Simulation summary

Within rev-vdW-DF2, gaseous Ru(C5Me5)(C11H11) (C11H11 has SMILES Cc1ccc(C)[c-]2cccc12) (from the crystal with space group P21/c, 4 formula units per primitive cell) is found to have a dipole moment of 1.50 D and a mean Ru-C bond length of 2.191 Å.
the reaction SF4Cl(g) + e⁻ → SF3Cl⁻(g) + F(g) was studied in PBE0-D3(BJ)//ωB97X-D3(BJ) (remark: not checked against measurements), where its thermochemical threshold energy at 0 K equals -0.42 eV.
An Al–F defect pair (Al_Hf–F_O) in monoclinic HfO2 [#14] (charge +1, spin 1/2, on the O site with 3 Hf at a mean 2.08 Å, about C1 symmetry, nucleus: Al with 5 O at 1.84 to 2.00 Å, part of the defect, 2.91 Å from the atom with the most spin) was studied in r²SCAN on HSE06 geometries (remark: a lower, rearranged state exists), where its quadrupole coupling eQVzz/h of ²⁷Al equals 9.61 MHz and its net spin on the atom (in its Voronoi cell) equals -0.004 electrons.
Tricarbonyl(trimethylenemethane)ruthenium adsorbed on a full inhibitor layer of trimethoxy(propyl)silane (bound by Si(nPr)(OMe)3 + H* → SiC5H13O2* + CH4O; 1.6 per nm²), less one molecule per cell, on amorphous Ta2O5 with 4.7 OH per nm² (1.27 nm² cell, gas at 10 Pa) was studied in transition-state theory on optB88-vdW//r²SCAN+rVV10 (remark: not checked against measurements; one patch of a glass that a learned potential made; the slab has a lower form; with estimated vibrations), where its log10 of the equilibrium fractional coverage by the intact molecule, ignoring reactions (250 °C) equals -6.6.
the asymmetric 52.2° grain boundary (5 -11 3)/(-5 -9 7) (Σ31) in bcc Mo was studied in PBEsol (remark: not checked against measurements), where its grain boundary energy equals 1.98 J/m².
Within B3LYP-D4/C-PCM with no outer waters, [RuO(H2O)5]2+ in water (octahedral triplet, two unpaired electrons) is found to have a highest harmonic wavenumber of 3804 cm-1.
A N vacancy (V_N) in c-BN (charge -1, atom: B with 3 N at 1.54 to 1.80 Å and 1 B at 2.01 Å, 1.5 Å from the defect) was studied in PBEsol ΔSCF on r²SCAN geometries (remark: such values missed their lab check, which had only other elements), where its core-level B 1s binding-energy shift (relative to the perfect crystal) equals -1.81 eV.
Within PBE0-D3(BJ)//ωB97X-D3(BJ), the gas-phase ion-pair formation e⁻ + SbMe2(NHMe) → SbMe2⁻ + NHMe⁺ (rearranged) + e⁻ (remark: not checked against measurements) is found to have a thermochemical threshold energy at 0 K of 7.70 eV.
Within DD-RSH-CAM, substitutional Re on the Si site (Re_Si) in β-Si3N4 (remark: spin-orbit coupling matters here, and is left out; less sure for a partly filled d or f shell; an unsure finite-size correction; the carriers may be the host's own; a charge may not be stable) is found to have a transition level above valence band (-4/-5) of 6.37 eV and a transition level below conduction band (-4/-5) of 0.51 eV.
Cl atom adsorbed on the Al/Ni-terminated (110) surface of NiAl was studied in rev-vdW-DF2, where its shortest bond from adsorbate Cl to surface Al equals 2.32 Å and its shortest bond from adsorbate Cl to surface Ni equals 2.52 Å.
Substitutional W on the Zr site (W_Zr) in HfZrO4 [#65] was studied in HSE06 (remark: a further charge may be stable), where its highest stable charge equals 2 e and its lowest stable charge equals -1 e.
Within optB88-vdW//r²SCAN+rVV10, the reaction O-H* + Ru(tmm)(CO)3 → O-Ru(CO)3(tmm·H)* (Ru(tmm)(CO)3 = tricarbonyl(trimethylenemethane)ruthenium) at a full inhibitor layer of benzotriazole (bound by benzotriazole + OH* → C6H4N3* + H2O; 2.1 per nm²), less one molecule per cell, on amorphous SiO2 with 4.1 OH/nm² (1.45 nm² periodic slab model) (remark: not checked against measurements; a lower path may exist; one patch of a glass that a learned potential made; the reference layer relaxed to a lower form; the slab has a lower form) is found to have a transition-state energy (relative to the separated reactants) of 0.59 eV, an activation barrier (from the adsorbed state) of 1.54 eV and a shift of the transition-state energy by the inhibitor (inhibited less uninhibited surface, each at its best site) of 0.69 eV.